DFT results

With rev-vdW-DF2, we obtain for the (101) face of orthorhombic hafnium monosilicide (HfSi) (Pnma, #62) (outer planes as cut: Si/Hf/Hf/Hf at depths of 0.0/0.1/1.1/1.5 Å, axes: 6.9 × 3.8 × 5.2 Å) (remark: not checked against measurements) a surface formation energy (at mid-range chemical potentials) of 2.75 J/m², a surface formation energy (Si-poor limit) of 2.56 J/m² and a surface formation energy (Si-rich limit) of 2.94 J/m². Calculations on the reaction CHF2CF2CH2F(g) + e⁻ → CHF2CF2CHF(g) + H⁻(g) (parent molecule: 1,1,2,2,3-pentafluoropropane) with PBE0-D3(BJ)//ωB97X-D3(BJ) (remark: not checked against measurements) yield a thermochemical threshold Eth(0 K) of 3.52 eV. Calculations on an O atom (neighbours Ga at 1.84 Å (which has 4 O), Ga at 1.85 Å (4 O), In at 2.12 Å (6 O)) in amorphous ternary oxide containing indium and gallium in a mole ratio of 1 to 1 (defect-free, melt-quenched sample 1, broadened by 1 eV, energy scale aligned to the experimental peak of ZnO) with r2SCAN with a full core hole (remark: not checked against measurements; a learned potential made the glass) yield an O K-edge XAS peak cross-section (1st of 3 peaks) of 0.78 Mb, a σ_abs at O K-edge peak 2 of 3 of 0.93 Mb and an O K-edge XANES peak cross-section (peak 3 of 3) of 0.89 Mb. With LAK on r2SCAN geometries, we obtain for an In atom (bonded to 4 O; to 5 O without the defect; 2.37 Å from the defect) at an O vacancy holding one H (charge +1; as H on metal; the missing O was bonded to 4 In; nearest metals In at 2.0 Å, In at 2.1 Å, In at 2.4 Å, In at 2.4 Å and In at 3.7 Å) in In2O3 in the amorphous phase (remark: such values missed their lab check, which had only other elements; a learned potential made the glass; the sign means little, as η is near 1) an indium-115 quadrupolar coupling C_Q of 223 MHz. Calculations on the carbon recoil atom in cubic silicon carbide (SiC) (F-43m, #216) (single 39.1 eV recoil along [0.32 -0.48 1] in a 184-atom cell at 0 K, 4-fold Si coordination, launched 26° from the vector to a bonded neighbour, initial line of flight passing 0.8 Å from the Si atom 1.7 Å ahead) with RPBE on r2SCAN geometries (remark: not checked against measurements) yield a stored energy of the relaxed damage of 10.95 eV. Calculations on the gas-phase dissociative ionization e⁻ + HfH(vinyl)3 → Hf(vinyl)3 + H⁺ + 2 e⁻ with CCSD(T)//ωB97X-D3(BJ) (remark: not checked against measurements) yield a thermochemical threshold Eth(0 K) of 16.94 eV. Calculations on the aqueous cleavage of the Si-O bond of Si(OH)3-OC2H5 (a cluster model of deposited SiO2) by HF2⁻ (3 additional explicit water molecules, 1 M etchant, associative mechanism) with r2SCAN-D4/SMD//B3LYP-D4 (remark: this method missed its lab check) yield a reactant-complex free energy at 25 °C, referenced to the free reactants of 0.8 kJ mol⁻¹, a Gibbs energy of activation for TS1 measured from the separated reactants (Si-F formation and H transfer, 25 °C) of 45.2 kJ mol⁻¹, a ΔG of the first intermediate (adduct) vs. separated reactants at 25 °C of 25.7 kJ mol⁻¹, a G(TS2, 2 H transfers) − G(separated reactants) at 25 °C of 34.3 kJ mol⁻¹, a ΔG(IM2) relative to isolated reactants (adduct, T = 25 °C) of 21.2 kJ mol⁻¹ and a Gibbs free energy change from the separated reactants to the product complex at 25 °C of -15.1 kJ mol⁻¹. With r2SCAN, we obtain for an additional zirconium atom in the amorphous Ta36Si14N50 matrix (initially placed in the largest voids and relaxed, averaged over sites) (remark: a learned potential made the glass) an atoms-in-molecules (AIM) charge on Zr in its relaxed site of 2.02 e, a Bader atomic volume of Zr in the relaxed resting position of 12.4 Å^3, a magnetic moment of Zr at rest (not at a saddle point) of 0.0 μ_B and a separation of the zirconium atom from its closest neighbor in the relaxed state of 2.11 Å. With PBEsol on HSE06 geometries, we obtain for a Si dangling bond (backed by three Si, a model of the Pb1 centre) (charge -1; 0.5 Å into the Si from the interface; nearest its centre are Si at 0.0 Å, Si at 2.4 Å and Si at 2.4 Å) in a stack of SiO2 film on the Si(001) substrate in model 4 (remark: atoms' shifts narrowly missed their lab check; one small model of the interface) a defect-induced initial-state Si 2p CLS of a single atom at 0.0 Å from the centre of the defect of -1.07 eV, a defect-induced initial-state Si 2p binding-energy shift for one atom 2.4 Å from the defect center (lower-valued of 2 site types at that distance) of -0.56 eV, an average initial-state Si 2p BE shift due to the defect for the 2 atoms in the higher-valued of 2 groups 2.4 Å from its center of -0.46 eV, a defect-induced initial-state O 1s CLS of a single atom at 3.2 Å from the centre of the defect of -0.33 eV, a defect-induced initial-state O 1s CLS of a single atom at 3.4 Å from the centre of the defect of -0.47 eV and an initial-state O 1s core-level shift (CLS) in binding energy due to the defect for a single atom at 3.5 Å from its centre (3rd highest in value of 3 inequivalent sites there) of -0.58 eV. With transition-state theory on PBEsol with r2SCAN+rVV10's prefactor, we obtain for one adsorbed Ir atom on an Cu(110) substrate (remark: the same calculation in r2SCAN+rVV10 missed its lab check on barriers; the adatom is metastable, as it's lower once it enters or rearranges the surface; the prefactor is assumed, and may be tenfold off) a per-path rate constant for adatom exchange with a surface atom at 25 °C of 4.4e+07 s⁻¹, a per-path rate constant for adatom exchange with a surface atom at 100 °C of 3.8e+08 s⁻¹, a per-path rate constant for adatom exchange with a surface atom at 250 °C of 4.5e+09 s⁻¹ and a per-path rate constant for adatom exchange with a surface atom at 400 °C of 1.8e+10 s⁻¹. With ωB97M-V//r2SCAN+rVV10, we obtain for the reaction Al* + 3 F* + 3 HI(g) → Al vacancy + AlI3(g) + 3 HF(g) at a top Al atom (originally bonded to 4 F and 2 O) on glassy AlOF (for a reconstructed variant of the surface, lateral cell area 1.39 nm²) (remark: r2SCAN+rVV10 missed its lab check on which materials etch; one site of one small amorphous model) an overall reaction energy per removed atom of 6.37 eV. Calculations on hexagonal YNi3Ga2 (P6/mmm, #191) (r2SCAN lattice parameters and atomic positions) with r2SCAN + Boltzmann transport with a constant mean free path (remark: not checked against measurements) yield a transverse orbital magnetoresistance Δρ/ρ at Bλ = 100 T nm (averaged over three axes) of 3.3 %, a transverse orbital magnetoresistance Δρ/ρ at Bλ = 1000 T nm (averaged over three axes) of 91 %, an orbital Δρ∥/ρ0 averaged over three axes at Bℓ = 100 T·nm of 1.7 % and an orbital Δρ∥/ρ0 averaged over three axes at Bℓ = 1000 T·nm of 32 %. With LAK on r2SCAN geometries, we obtain for β-Ga2O3 (C2/m) with H on 1.67% of the O sites (9.5×10²⁰ cm⁻³) (periodic array of neutral dopants, site beside 3 Ga (1 of them tetrahedral), at the undoped r2SCAN lattice, site symmetry m, no spin-orbit coupling) (remark: the same calculation in HSE06 missed its lab check; another form is close in energy, and other methods may prefer it) a calculated band gap change of the undoped host at the same electron concentration in a jellium background of -0.005 eV, an increase in the absorption threshold energy on adding the same number of electrons to the undoped host in jellium of 1.024 eV, an optical mass of the pristine host at the same free-electron density with compensating jellium of 0.427 m_e and an unscreened Drude plasma energy with the dopants replaced by jellium at the same free-electron density of 1.75 eV. Calculations on polar orthorhombic HfO2 whose cation sites are 6.25% Gd and 3.12% Si, with 1.56% of the O sites vacant to compensate (stress-free, Hf29Gd2SiO63 SQS supercell, one configuration) with HSE06 (remark: not checked against measurements) yield a Hill-averaged bulk modulus of 198 GPa and a Hill-averaged shear modulus of 98 GPa. With PBEsol, we obtain for aluminum-doped Hf0.5Zr0.5O2, monoclinic P21/c polymorph, 6.25% cation-site substitution, 1.56% of O sites vacant as compensation (Hf15Zr15Al2O63 SQS supercell, one configuration, matched to the polar phase's (111) plane at -2% biaxial strain, own lowest-energy orientation) (remark: not checked against measurements; the monoclinic phase is strongly distorted) a smallest of the three pseudocubic lattice parameters of 5.019 Å, a median of the three pseudocubic lattice parameters of 5.144 Å and a longest pseudocubic lattice parameter of 5.317 Å. With r2SCAN-D4//ωB97X-D3(BJ), we obtain for gaseous OsMe2⁻ (quartet, anion of: dimethylosmium) an electronic energy of the S = 1/2 state relative to the S = 3/2 state of 0.03 eV. Calculations on adsorbed HCOOH on Rh(111) (cyclopentadienyl precoverage 1.9 nm⁻²) (slab area 1.57 × 10⁻¹⁴ cm² per cell) with rev-vdW-DF2 (remark: an adsorbed state may be short-lived) yield a smallest bond length between O of the adsorbate and Rh of the surface of 2.22 Å, a max. O-C bond length (adsorbate) of 1.31 Å, an adsorbate C–H bond length of 1.10 Å and an adsorbate O–H bond length of 1.04 Å. Calculations on cobalt on the Ni sublattice at the Σ3 (112)[1-10] symmetric tilt grain boundary in NiAl with the CsCl structure (2.49 solute atoms/nm²) with LDA + Landauer transport (remark: the same calculation in r2SCAN missed its lab check on pure metals' clean boundaries; the solute hardly binds there; the solute's site lies off the boundary plane; what a magnetic solute adds depends strongly on the functional; the functionals differ on the solute's moment; may not be converged; its magnetic state is unsure) yield an excess specific resistance relative to the clean boundary of 0.072 fΩ m², a RA product of 0.346 fΩ m², a 1 − T̄ (T̄ = mean electron transmission probability) of 26.7 % and a ballistic Landauer conductance per unit area of 0.7708 ×10¹⁵ S/m². Calculations on the band of the rock of CH3 bonded to N (the 2nd highest in wavenumber of 3 such; 3 modes per cell) at the reacting site after the step O-H* + Hf(NMe2)4 → O-Hf(NMe2)3* + HNMe2 on Ge(100)-(2×1), with one OH and one H on each dimer, and every OH on the same side of the row (1.3 nm² cell) with PBEsol (remark: not checked against measurements; the product may have lower forms; rough, from few k-points) yield an IIR per cell (in-plane, x + y) of 37 km/mol. With RPBE on r2SCAN+rVV10 geometries, we obtain for Ni adatom on free-standing graphene with a hexavacancy (one six-membered ring missing) whose 6 rim atoms are replaced by O (remark: the same calculation in r2SCAN+rVV10 missed its lab check; the saddle is unconfirmed) an energy of the transition state for crossing the sheet, with the free atom as zero of 0.20 eV and a transition-state energy of through-layer migration, adatom on the pristine layer as reference of 0.96 eV. Calculations on interstitial N in α-quartz SiO2 (P3221) (net spin 1 μB at charge -2 and 0 μB at charge -3, in a metastable form at charge -3) with DD-r2SCAN (remark: one charge is never the lowest (negative U); an unsure charge correction; one vibration describes it poorly; such barriers missed their lab check, and real ones can be far lower) yield a classical thermal barrier for electron capture from the 1D configuration-coordinate model, starting charge state -2 of 0.04 eV and an electron capture barrier from Marcus theory (initial charge state -2) of 0.02 eV. Calculations on polar orthorhombic (Pca21) ZrO2 with Ce on 6.25% of the cation sites, with the dopants filling adjacent cation planes in turn, normal to the polar phase's c axis (stress-free, Zr30Ce2O64 cell, uniform polarization reversal with the polar and spacer layers swapping roles) with r2SCAN (remark: not checked against measurements) yield a switching barrier Eb of 29.3 meV per formula unit, a relative energy of the reversed state (initial state = 0, dopants not redistributed) of -0.7 meV per formula unit and a half of the polarisation reversal 2P_s along the c-axis of 48.6 μC/cm2. With r2SCAN+rVV10, we obtain for one Ar atom in Al2SiO5 glass (remark: not checked against measurements; a learned potential made the glass) a median Ea for permeation (highest transition state on the easiest route through the glass vs. the free gas, n = 5 cells) of 2.92 eV and a permeation barrier including zero-point energy, from the gas phase to the top of the easiest path through the glass (median over 5 cells) of 2.96 eV. Calculations on (0001) cleavage through a layer of substitutional Sn on Co sites in hexagonal cobalt (Co) (P6_3/mmc, #194) (4.78 Sn atoms/nm² (1 per 4 primitive surface cells), charge-neutral supercell, cleaved between atomic layers 1.98 Å apart, Sn on the relaxed cleavage surface) with PBEsol yield a Bader charge on Sn of 0.29 e, a shortest Sn-Co interatomic distance of 2.579 Å, a vertical position of Sn with respect to the outermost host atom (positive outward) of 0.78 Å and a Sn site moment, m(Sn) of 0.07 μ_B.